Computed values

[DFT-LDA] Cu₃Sn (P6₃/mmc), neutral H in an interstitial position, periodic cell with 24 atoms: DOS within ~0.4 eV of EF = 0.261 states/eV per atom
[rev-vdW-DF2] CrPt3Se8 (P2/m): ΔHf = -0.4 eV atom⁻¹
[PBE+D2] NbMoSSe3 (P3m1): DOS within ~0.4 eV of EF = 0.388 states/eV per atom
[DFT-LDA] α-ThSi2-type LaSi₂ (I4₁/amd): DOS within ~0.4 eV of EF = 0.499 states/eV per atom